First-principles data

Task: estimate the DFT-r2SCAN result for tetragonal RuNi2Nb (space group P4/mmm).
Answer: ωp 4.15 eV, Fermi-surface rms average of vF 3.58 ×10⁵ m/s, resistivity–mean free path product (ρλ) 12.9 ×10⁻¹⁶ Ω m², minimum plasma energy ħω_p 3.66 eV, maximum plasma frequency 4.99 eV and best-axis ρλ 8.38 ×10⁻¹⁶ Ω m²

Task: estimate the DFT-r2SCAN result for trigonal TaHfC (space group P3m1).
Answer: ωp 4.33 eV, Fermi-surface rms average of vF 3.73 ×10⁵ m/s, resistivity–mean free path product (ρλ) 10.9 ×10⁻¹⁶ Ω m², minimum plasma energy ħω_p 4.31 eV, maximum plasma frequency 4.34 eV and best-axis ρλ 10.8 ×10⁻¹⁶ Ω m²

Q: What does DFT-r2SCAN give for TaW4Ir5 (space group P4/mmm)?
A: The ωp is 7.00 eV, the Fermi-surface rms average of vF is 7.71 ×10⁵ m/s, the resistivity–mean free path product (ρλ) is 8.09 ×10⁻¹⁶ Ω m², the minimum plasma energy ħω_p is 5.64 eV, the maximum plasma frequency is 7.58 eV and the best-axis ρλ is 6.76 ×10⁻¹⁶ Ω m².

Task: estimate the DFT-r2SCAN result for MgTi4GaC2 (space group P-6m2).
Answer: ωp 3.70 eV, Fermi-surface rms average of vF 4.22 ×10⁵ m/s, resistivity–mean free path product (ρλ) 16.1 ×10⁻¹⁶ Ω m², minimum plasma energy ħω_p 1.72 eV, maximum plasma frequency 4.37 eV and best-axis ρλ 12.1 ×10⁻¹⁶ Ω m²

Q: What does DFT-r2SCAN give for monoclinic Pt3NiY4 (space group Pm)?
A: The ωp is 3.63 eV, the Fermi-surface rms average of vF is 4.22 ×10⁵ m/s, the resistivity–mean free path product (ρλ) is 16.6 ×10⁻¹⁶ Ω m², the minimum plasma energy ħω_p is 2.88 eV, the maximum plasma frequency is 4.11 eV and the best-axis ρλ is 13.4 ×10⁻¹⁶ Ω m².

Task: estimate the DFT-r2SCAN result for monoclinic ZnCa2Si (space group P2_1/m).
Answer: ωp 0.91 eV, Fermi-surface rms average of vF 2.47 ×10⁵ m/s, resistivity–mean free path product (ρλ) 178 ×10⁻¹⁶ Ω m², minimum plasma energy ħω_p 0.54 eV, maximum plasma frequency 1.16 eV and best-axis ρλ 135 ×10⁻¹⁶ Ω m²

Q: What does DFT-r2SCAN give for tetragonal InIr3Ti2 (space group P4/mmm)?
A: The ωp is 4.16 eV, the Fermi-surface rms average of vF is 4.40 ×10⁵ m/s, the resistivity–mean free path product (ρλ) is 14.4 ×10⁻¹⁶ Ω m², the minimum plasma energy ħω_p is 4.01 eV, the maximum plasma frequency is 4.43 eV and the best-axis ρλ is 13.3 ×10⁻¹⁶ Ω m².

Task: estimate the DFT-r2SCAN result for orthorhombic Pt2Fe (space group Cmcm).
Answer: ωp 5.57 eV, Fermi-surface rms average of vF 5.72 ×10⁵ m/s, resistivity–mean free path product (ρλ) 10.8 ×10⁻¹⁶ Ω m², minimum plasma energy ħω_p 4.46 eV, maximum plasma frequency 6.82 eV and best-axis ρλ 6.60 ×10⁻¹⁶ Ω m²